DFT results

According to r2SCAN+rVV10, a surface Ti atom (bonded to 8 Si, and to 2 F and W of the adsorbate; 0.2 Å above the adsorbate-free surface's top heavy atom) beside intact adsorbed WF6 on pristine (001) facet of C54-type TiSi2 (adsorbed at an areal density of 0.64/nm²) (remark: the thin slab distorts; the surface is metastable, as it has a lower form; at best metastable, as a reacted form is lower) has a shortest Ti–Si bond length of 2.64 Å, a distance from Ti to its farthest bonded Si neighbor of 2.96 Å, a shortest Ti(surface)–F(adsorbate) bond length of 2.05 Å, a longest surface–adsorbate Ti–F bond of 2.09 Å and a d(Ti–W_ads) of 2.75 Å.